Crystal  System  Functional  Remark  Result
SiCl4/β-Si3N4(0001) adsorption system with site densities of 6.0 per nm² for OH and 6.0 per nm² for NH  molecular adsorption, coverage 0.67 nm⁻²  RPA@PBEsol//r2SCAN+rVV10  not checked against measurements; the surface is metastable, as it has a lower form  E_slab+ads − E_slab − E_ads,free -0.30 eV
CH2CCHCCH* → CHCCHCCH* + H* on the Al-terminated RuAl(100) surface  -  harmonic transition-state theory on r2SCAN+rVV10//rev-vdW-DF2  the same calculation in rev-vdW-DF2 missed its lab check on barriers  log10 of the forward rate constant in s⁻¹ at 200 °C 1.5; log10 of the forward rate constant in s⁻¹ at 300 °C 3.5; log10 of the forward rate constant in s⁻¹ at 400 °C 4.9; log10(k_rev/s⁻¹) at 300 °C, per site at unit coverages 5.2; log10 of the reactive uptake coefficient per gas-surface collision at T = 300 °C 0.0
ZrO2 in the antipolar Pbca structure, dual-substituted on the cation sublattice with 6.25% Ga and 6.25% Nb  stress-free, Zr28Ga2Nb2O64 SQS supercell, one configuration  LDA  not checked against measurements  shortest axis of the pseudocubic unit cell 4.960 Å; length of the middle pseudocubic axis 5.010 Å; longest pseudocubic lattice parameter 5.184 Å
non-crystalline Ga-Zn oxide of metal composition Ga:Zn = 1:1  Ga atom (bonded to 4 O at 1.78 to 1.89 Å), melt-quench model no. 1, without defects  r2SCAN  such values missed their lab check; a learned potential made the glass  NQCC C_Q for Ga-71 -20.7 MHz; electric field gradient asymmetry parameter 0.78